First-principles data

Calculations on SrMg3 (P63/mmc, No. 194) ((0001)-plane biaxial strain: +1.5%) with r2SCAN meta-GGA yield a strain perpendicular to the (0001) plane of -0.817 %.

With MACE-MPA-0 (machine-learned potential), we obtain for Zn2ZrSiO6 (R3) an isotropic shear modulus μ (Hill approximation) of 88.20 GPa, a Hill-averaged Young's modulus of 228.6 GPa, a stiffness matrix element C11 of 370.6 GPa, a stiffness matrix element C12 of 162.4 GPa, a stiffness matrix element C13 of 121.0 GPa and a stiffness matrix element C33 of 212.3 GPa.

With PBE+D3(BJ), we obtain for NbWS2Te2 (P3m1) an electronic DOS in a window of about ±0.2 eV centered on the Fermi energy of 0.636 states/eV per atom.

Calculations on RuSi (Fm-3m, No. 225) with PW91 yield an average Fermi velocity of 3.197 10⁵ m/s.

With PBE+U, we obtain for KTl2CrF6 (Fm-3m) a calculated band gap on the k-point mesh, which may exceed the true gap (0 if below 0.1 eV) of 3.75 eV.

Calculations on a 2D sheet of FeCoO4 (strained +1% along both in-plane axes) with DFT (PBE) yield a calculated bandgap energy of 0.00 eV.

Calculations on Cd2Zn2S3Se (P3m1) (on the lattice of Mg2Zn2S3Se) with revPBE yield an orientationally averaged effective hole mass (harmonic average) of 0.366 m_e.

With HSEsol, we obtain for a sheet of MnBiSbTe4 a net magnetization of 0.71 μB per atom.